Simulation summary

- cubic GaSb (gallium antimonide) (F-43m, no. 216), recoiling Sb atom, single 11.9 eV recoil event, 4 Ga nearest neighbours, 144-atom supercell at 0 K, initial velocity ~3° from [111] and 68° from the vector to one of those neighbours, aimed to miss the Ga atom 4.5 Å ahead by 2.3 Å: r2SCAN (remark: not checked against measurements) stored energy of the relaxed damage 3.03 eV
- hexagonal GaN (gallium(III) nitride) (P6₃mc, no. 186), recoiling N atom, B4 (wurtzite) structure, knock-on atom with 4 bonds to Ga, 192-atom box at 0 K, knock-on direction [-0.37 1 -0.63 0.32], 20° from aiming at a first neighbour, Ga atom at forward distance 1.8 Å and lateral offset 0.7 Å, one simulation with 29.7 eV initial kinetic energy: PBEsol on r2SCAN geometries (remark: not checked against measurements) stored energy of the relaxed damage 6.79 eV
- GaP (F-43m), recoiling P atom, bonded to 4 Ga, 144-atom cell at 0 K, kicked along [-0.08 -1 -0.75], 33° from pointing at a bonded neighbour, on a line that passes 0.6 Å from the P atom 3.8 Å ahead, one trajectory after a recoil of 20.6 eV: RPBE on r2SCAN geometries (remark: not checked against measurements) stored energy of the relaxed damage 6.34 eV
- InGaZnO₄ (IGZO), recoiling O atom, layered, Ga/Zn-ordered structure, axes b < a < c, bonded to 3 In and 1 Zn, 182-atom cell at 0 K, kicked along [-0.12 -1 0.98], 48° from pointing at a bonded neighbour, on a line that passes 0.6 Å from the Ga atom 4.5 Å ahead, one trajectory after a recoil of 15.7 eV: PBEsol on r2SCAN geometries (remark: not checked against measurements) stored energy of the relaxed damage 5.51 eV
- AlSb (F-43m), recoiling Sb atom, bonded to 4 Al, 144-atom cell at 0 K, kicked along [1 0.08 0.09], 55° from pointing at a bonded neighbour, on a line that passes 1.6 Å from the Al atom 4.9 Å ahead, one trajectory after a recoil of 14.3 eV: PBEsol on r2SCAN geometries (remark: not checked against measurements) stored energy of the relaxed damage 6.15 eV
- hexagonal AlN (aluminum nitride) (P6₃mc, no. 186), recoiling Al atom, wz, primary knock-on atom with 4 N neighbours, 192 atoms, T = 0 K, launched along [-0.52 1 -0.48 0.13], 41° off a bond, passing 0.4 Å from the Al atom 3.1 Å downrange, one run at E_PKA = 61.6 eV: r2SCAN (remark: not checked against measurements) stored energy of the relaxed damage 11.65 eV
- InGaAs2, recoiling In atom, CuAu-ordered zinc blende structure, bonded to 4 As, 144-atom cell at 0 K, kicked about 3° off [111], 2° from pointing at a bonded neighbour, on a line that passes 0.1 Å from the As atom 2.6 Å ahead, one trajectory after a recoil of 10.9 eV: PBEsol on r2SCAN geometries (remark: not checked against measurements) stored energy of the relaxed damage 4.68 eV
- WSe2, recoiling Se atom, 2H polytype, bonded to 3 W, 150-atom cell at 0 K, at r2SCAN+rVV10's lattice, kicked along [0.8 -1 0.2 -0.14], 60° from pointing at a bonded neighbour, on a line that passes 1.5 Å from the Se atom 3.0 Å ahead, one trajectory after a recoil of 15.7 eV: HSE06 on r2SCAN geometries (remark: not checked against measurements) stored energy of the relaxed damage 6.81 eV
- HfO₂ (hafnia), recoiling O atom, monoclinic baddeleyite, a < b < c, β = 99°, bonded to 4 Hf, 192-atom supercell at 0 K, recoil about 3° off a bond axis, pointing away from that neighbour, 43° from pointing at a bonded neighbour, 129° from the c axis, impact parameter 0.9 Å to the O atom 3.7 Å ahead: r2SCAN molecular dynamics (remark: not checked against measurements) stored energy E_stored of the relaxed displacement damage from a primary knock-on atom of 35.7 eV 5.39 eV
- Sb₂Te₃ (antimony(III) telluride), recoiling Te atom, tetradymite structure, 3-fold coordinated by Sb, 140-atom supercell at 0 K, r2SCAN+rVV10 lattice constants, recoil ~3° from [10-10] and 64° from a bond direction, impact parameter 1.8 Å with the Sb atom 4.9 Å ahead: r2SCAN molecular dynamics (remark: not checked against measurements) stored energy E_stored of the relaxed displacement damage from a primary knock-on atom of 8.29 eV 3.40 eV
- Si2N2O, recoiling N atom, sinoite structure, axes c < b < a, bonded to 3 Si, 200-atom cell at 0 K, kicked along [-0.36 -1 0.1], 69° from pointing at a bonded neighbour, on a line that passes 0.2 Å from the O atom 4.1 Å ahead, one trajectory after a recoil of 17.2 eV: RPBE on r2SCAN geometries (remark: not checked against measurements) stored energy of the relaxed damage 9.14 eV
- WS2, recoiling S atom, 2H polytype, bonded to 3 W, 150-atom cell at 0 K, at r2SCAN+rVV10's lattice, kicked about 3° off [10-10], 65° from pointing at a bonded neighbour, on a line that passes 1.4 Å from the W atom 3.7 Å ahead, one trajectory after a recoil of 24.8 eV: r2SCAN (remark: not checked against measurements) stored energy of the relaxed damage 6.57 eV
- MoS2, recoiling Mo atom, 2H polytype, bonded to 6 S, 150-atom cell at 0 K, at r2SCAN+rVV10's lattice, kicked about 3° off [10-10], 65° from pointing at a bonded neighbour, on a line that passes 1.4 Å from the Mo atom 2.8 Å ahead, one trajectory after a recoil of 51.4 eV: PBEsol on r2SCAN geometries (remark: not checked against measurements; run without spin, though a magnetic state lies lower) stored energy of the relaxed damage 8.88 eV